Computed values

HSE06 predicts that Ga2GeS4 (Cccm, no. 66) has a calculated direct gap Eg^dir of 2.89 eV and a bandgap calculated with spin–orbit coupling (SOC) of 2.78 eV. r²SCAN+rVV10 predicts that ScTe2 (C2/m, no. 12) has an ε2 at 0.5 eV excluding the intraband (Drude) term of 11, an ε2 at 0.75 eV excluding the intraband (Drude) term of 9.3, an ε2 at 1 eV excluding the intraband (Drude) term of 6.6, an ε2 at 1.25 eV excluding the intraband (Drude) term of 8.0, an ε2 at 1.5 eV excluding the intraband (Drude) term of 9.3 and an ε2 at 2 eV excluding the intraband (Drude) term of 15. r2SCAN gives Sr3In2 (C2/c) a real permittivity ε′ at 633 nm of -5.4 and an imaginary permittivity ε″ at 633 nm of 11. r2SCAN gives Ba2MnNpS6 (C2/m, no. 12) a saturation magnetic polarisation Js of 0.28 T.